Computed values

InAg₂Sc [Fm-3m, cubic] | GGA-PBE | ρ: 7.93 g cm⁻³ | decomposition energy (negative if stable): -47 meV atom⁻¹ | E_coh: 3.19 eV atom⁻¹ | N(EF): 0.42 per eV per atom